hexagonal AgAuAl2O4 [P-6m2]
functional: r2SCAN meta-GGA
lattice constant a: 2.889 Å
lattice constant c: 12.24 Å

cubic YScZnIn [F-43m]
functional: r2SCAN meta-GGA
lattice constant a: 7.127 Å
density: 5.763 g/cm³
mean distance to the nearest neighbour: 3.086 Å
shortest distance between two atoms: 3.086 Å

MgZrAu6 [C2/m]
functional: r2SCAN meta-GGA
lattice constant a: 9.138 Å
lattice constant b: 4.203 Å
lattice constant c: 8.341 Å

Sr2AuZn5 [P21/m], Pt substituting for Au, 1 in 4
functional: r2SCAN meta-GGA
lattice constant a: 4.482 Å
lattice constant b: 9.126 Å
lattice constant c: 8.657 Å
mean distance from the doped site to its 3 nearest neighbours: 2.620 Å
change in volume per atom: -0.624 %